Compound, Symmetry, Case, Method, Remark, Result
Zn3ScS4, Cmmm, -, DFT-PBEsol, -, "near-Fermi-level density of states (DOS, window half-width ≈ 0.2 eV) 0.341 states/eV per atom"
PdAuNiSn2, P3m1, under biaxial strain of -0.5% in the (10-10) plane, DFT-PBEsol, -, "near-Fermi-level density of states (DOS, window half-width ≈ 0.2 eV) 0.411 states/eV per atom; strain-induced change in total energy 0.323 meV per atom; mean in-plane stress σ∥ (positive = tensile) -0.469 GPa"
Nb6IrNi, Pm-3, -, OFR2, -, "near-Fermi-level density of states (DOS, window half-width ≈ 0.2 eV) 0.789 states/eV per atom"
SnSiC3, R-3m, -, SCAN, -, "near-Fermi-level density of states (DOS, window half-width ≈ 0.2 eV) 0.108 states/eV per atom"
AgAl5, P1, -, AM05, doubtful, "near-Fermi-level density of states (DOS, window half-width ≈ 0.2 eV) 0.371 states/eV per atom"
PtZnSi, P4/nmm, -, MS2, -, "near-Fermi-level density of states (DOS, window half-width ≈ 0.2 eV) 0.347 states/eV per atom"
In2GaTe2Se, P-3m1, under biaxial strain of +1.5% in the (11-20) plane, DFT (LDA), doubtful, "near-Fermi-level density of states (DOS, window half-width ≈ 0.2 eV) 0.396 states/eV per atom"
CV2, P-3m1, +2% uniaxial strain along [0001], DFT (LDA), -, "near-Fermi-level density of states (DOS, window half-width ≈ 0.2 eV) 0.539 states/eV per atom; mean carrier speed at the Fermi energy 2.018 10⁵ m/s"
Zr2VC3, P-3m1, keeping the Ta2VC3 lattice, hybrid DFT (HSE06), -, "near-Fermi-level density of states (DOS, window half-width ≈ 0.2 eV) 0.270 states/eV per atom"
ZrAgAl2, P4/mmm, -, DFT (r2SCAN), -, "near-Fermi-level density of states (DOS, window half-width ≈ 0.2 eV) 0.359 states/eV per atom; mean carrier speed at the Fermi energy 6.217 10⁵ m/s"
Sc2CuSi2, P4/mbm, -, SCAN, -, "near-Fermi-level density of states (DOS, window half-width ≈ 0.2 eV) 0.514 states/eV per atom"
rock-salt zirconium(III) nitride, Fm-3m, under biaxial strain of -0.8% in the (111) plane, AM05, -, "near-Fermi-level density of states (DOS, window half-width ≈ 0.2 eV) 0.320 states/eV per atom; mean carrier speed at the Fermi energy 10.36 10⁵ m/s; strain-induced change in total energy 2.014 meV per atom; mean in-plane stress σ∥ (positive = tensile) -3.436 GPa"
Pd2InCu3, P4/mmm, -, BEEF-vdW, -, "near-Fermi-level density of states (DOS, window half-width ≈ 0.2 eV) 0.315 states/eV per atom"
SrRhZn, P4/nmm, -, sX-LDA, -, "near-Fermi-level density of states (DOS, window half-width ≈ 0.2 eV) 0.445 states/eV per atom"
MoGe, Pm-3m, -, HSEsol, -, "near-Fermi-level density of states (DOS, window half-width ≈ 0.2 eV) 0.913 states/eV per atom"
Cu2HgSnSe2Te2, Fmm2, uniaxial [010] strain of -0.5%, v2-sregTM, -, "near-Fermi-level density of states (DOS, window half-width ≈ 0.2 eV) 0.086 states/eV per atom"
hR24-tungsten triboride, -, -, DFT-PBEsol, -, "near-Fermi-level density of states (DOS, window half-width ≈ 0.2 eV) 0.101 states/eV per atom; isotropic shear modulus μ (Hill approximation) 247.5 GPa; VRH-averaged elastic modulus E 582.7 GPa; C11 652.5 GPa; C12 109.7 GPa; C13 179.7 GPa"
Ru2Ni2GeSi, P4mm, -, DFT-PBEsol, -, "near-Fermi-level density of states (DOS, window half-width ≈ 0.2 eV) 1.140 states/eV per atom; DOS spin polarization near EF -21.69 %; C11 239.0 GPa; C12 252.6 GPa; C13 188.4 GPa; C33 357.6 GPa"
AuSn2Sb, R-3m, "+3% biaxial strain in the (0001) plane, other dimensions held", hybrid DFT (HSE06), -, "near-Fermi-level density of states (DOS, window half-width ≈ 0.2 eV) 0.398 states/eV per atom; mean carrier speed at the Fermi energy 10.59 10⁵ m/s; strain-induced change in total energy 18.36 meV per atom; mean in-plane stress σ∥ (positive = tensile) 3.397 GPa"
Ni3Sn4, C2/m, +3.6% shear strain between [010] and [100], BLYP, -, "near-Fermi-level density of states (DOS, window half-width ≈ 0.2 eV) 0.423 states/eV per atom"
La2CoSi, R3m, -, hybrid DFT (HSE06), -, "near-Fermi-level density of states (DOS, window half-width ≈ 0.2 eV) 0.486 states/eV per atom; mean carrier speed at the Fermi energy 3.435 10⁵ m/s"
TiRu3, Pm-3m, -, DFT (r2SCAN), -, "near-Fermi-level density of states (DOS, window half-width ≈ 0.2 eV) 1.084 states/eV per atom; mean carrier speed at the Fermi energy 4.631 10⁵ m/s"
Ca2CuNiGe2, P-4m2, -, DFT (r2SCAN), -, "near-Fermi-level density of states (DOS, window half-width ≈ 0.2 eV) 0.549 states/eV per atom; directionally averaged bare plasma frequency 4.133 eV; Drude plasma frequency for light polarized in the basal plane 4.846 eV; c-axis Drude plasma frequency 2.065 eV; orientation-averaged ρλ product 14.52 10⁻¹⁶ Ω m²; basal-plane resistivity scaling figure of merit (ρ0λ) 10.63 10⁻¹⁶ Ω m²"
SrPd4In, F-43m, -, r2SCAN-L, -, "near-Fermi-level density of states (DOS, window half-width ≈ 0.2 eV) 0.444 states/eV per atom"